Calculated properties

CoNi$_{3}$Pt$_{4}$Si$_{4}$ (Pm), V$_{\mathrm{Pt}}^{0}$ (12-fold site), 24-atom cell, μ$_{i}$ = μ$_{i}$(pure element)
functional: optB88-vdW
remark: doubtful: it includes the strain energy of another functional's geometry
defect formation energy: 0.67 eV

FeGaZr$_{4}$(110) surface (P4/mcc), 9.1-Å-thick slab
functional: r²SCAN
work function φ: 3.12 eV

CaGa$_{2}$PtRh(100) surface (P4/nmm), 8.5-Å-thick slab
functional: vdW-DF-cx
density of states within about 0.2 eV of the Fermi energy: 0.405 states/eV per atom

In4AsSb3 (Pm), neutral Sb vacancy (site 1 of 3), 32-atom cell
functional: DFT-LDA
calculated energy separation between the highest filled and lowest empty states: 0.000 eV

Ba$_{2}$CI$_{2}$N$_{2}$(010) surface (C2/m), 9.5-Å-thick slab
functional: GGA-PBEsol
E$_{vac}$ − E$_{VBM}$: 4.87 eV

NbSe$_{7}$TeW$_{3}$ (P3m1), Ta$_{\mathrm{W}}$ (site 1 of 3), site fraction 1/9
functional: r2SCAN+D3(BJ)-ATM
density of states within about 0.4 eV of the Fermi energy: 0.339 states/eV per atom

Au$_{3}$Ga$_{2}$Pd$_{3}$ (P-62m)
functional: r²SCAN
density of states within about 0.4 eV of the Fermi energy: 0.367 states/eV per atom

AgCa$_{2}$ (Pnma), Ca$_{\mathrm{Ag}}^{0}$, Ca-rich limit, 24-atom supercell
functional: DFT-LDA
remark: doubtful: it includes the strain energy of another functional's geometry
defect formation energy: 0.75 eV

BeCu$_{2}$I$_{4}$ (I-42m), Pt$_{\mathrm{Cu}}$, site fraction 1/10
functional: r²SCAN
total spin moment per cell: 1 μB
maximum local spin moment: 0.480 μB

Ag$_{3}$AlCa$_{2}$Ga$_{4}$ (P-4m2)
functional: HSE
density of states within about 0.4 eV of the Fermi energy: 0.364 states/eV per atom

GaPdSc (P-62m)
functional: GGA-PBEsol
volume per atom: 16.8 Å^3/atom

post-perovskite magnesium metagermanate (Cmcm), Si$_{\mathrm{O}}$ (4-fold site), site fraction 1/30
functional: r²SCAN
energy of substitution: 8.85 eV

AuBaGe (P2$_{1}$3), Cd$_{\mathrm{Au}}$, site fraction 1/8
functional: HSE
density of states within about 0.4 eV of the Fermi energy: 0.381 states/eV per atom

Sr2MnPt7P3 (F222), S substituting for P (4-fold site), 1 in 6
functional: MACE-MPA-0 (machine-learned potential)
energy of substitution: 0.17 eV

PtTe (P6$_{3}$/mmc)
functional: r²SCAN
lattice parameter a: 4.241 Å
c: 5.617 Å
experiment: a = 4.138, c = 5.461 Å (NiAs type)

Ba2SrMgO (P4/mmm)
functional: BLYP
density of states within about 0.4 eV of the Fermi energy: 0.751 states/eV per atom

Pt$_{2}$Sn$_{3}$ (P6$_{3}$/mmc), Pb$_{\mathrm{Pt}}$, 25% Pb substitution
functional: DFT-LDA
density of states within about 0.4 eV of the Fermi energy: 0.389 states/eV per atom

AlLaO$_{6}$Pt (P312), V$_{\mathrm{O}}^{0}$, 27-atom cell, μ$_{i}$ = μ$_{i}$(pure element)
functional: BEEF-vdW
remark: doubtful: it includes the strain energy of another functional's geometry
defect formation energy: 1.10 eV

Ti4Si5Ge3 (Cm)
functional: GGA-PBEsol
formation energy from the elements: -0.60 eV per atom

Cd$_{2}$HgS$_{3}$ (P1), Cu$_{\mathrm{Hg}}$, site fraction 1/6
functional: r²SCAN
lattice parameter a: 5.851 Å
b-axis length: 7.169 Å
c: 8.274 Å
doped-site bond distance d$_{avg}$, averaged over the 4 nearest neighbours: 2.311 Å
relative change in volume per atom: -2.181 %

Ba$_{2}$Cu$_{2}$HfS$_{5}$ (C2/m), V$_{\mathrm{S}}^{0}$ (next to 2 Cu), 30-site supercell
functional: HSE
remark: doubtful: the moment doesn't fit the electron count, so bands are partly filled on this k-mesh
calculated widest band gap in the vicinity of the Fermi level: 0.756 eV
calculated energy separation between the highest filled and lowest empty states: 0.000 eV
total spin moment per cell: 1 μB
maximum local spin moment: 0.029 μB

CuRb$_{2}$S$_{4}$V(010) surface (Fddd), 6.6-Å-thick slab
functional: r²SCAN
E$_{vac}$ − E$_{VBM}$: 4.34 eV

C$_{3}$Ta$_{2}$Ti (P-3m1), N$_{\mathrm{C}}$ (site 4 of 4), site fraction 1/24
functional: SevenNet-0 (machine-learned potential)
energy of substitution: -0.87 eV

Ca2InGaN2 (P4mm), neutral H interstitial, 24-atom cell
functional: MVS
remark: doubtful
density of states within about 0.4 eV of the Fermi energy: 0.088 states/eV per atom